Computed values

## monoclinic hafnia [P21/c], defect pair of Li in an interstitial position and a Ba-for-Hf substitution, charge 0, spin 1/2, about C1 symmetry, nucleus: Hf with 7 O at 1.96 to 2.30 Å, 2.3 Å from the atom with the most spin
DD-PBE0 on HSE06 geometries results
remark: this charge is never the stable one; the isotropic part lacks core polarization
Hf-177 isotropic HFCC: -16.1 MHz
dipolar ¹⁷⁷Hf hyperfine coupling constant T (A∥ = a_iso + 2T): -0.66 MHz

## HfZrO4 [Pc], Y on Zr's site, polar orthorhombic phase, Hf and Zr in alternate (001) planes, charge 0, spin 1/2, about C1 symmetry, nucleus: Hf with 7 O at 2.05 to 2.21 Å, 2.16 Å from the atom with the most spin
r2SCAN on HSE06 geometries results
remark: a lower, rearranged state exists; the isotropic part lacks core polarization
Hf-177 isotropic HFCC: -19.2 MHz
dipolar ¹⁷⁷Hf hyperfine coupling constant T (A∥ = a_iso + 2T): 0.58 MHz